crystal; system; functional; ⁷⁵As nuclear quadrupole coupling constant [MHz]; spin density integrated over the atom's Voronoi cell [electrons]
zinc-blende gallium arsenide; substitutional vanadium on the Ga site, charge -1, spin 3/2, about C3v symmetry, nucleus: As with 3 Ga at 2.42 to 2.44 Å and 1 V at 2.51 Å, 2.51 Å from the atom with the most spin, mean of 3 alike; PBEsol on HSE06 geometries; -80.5; -0.004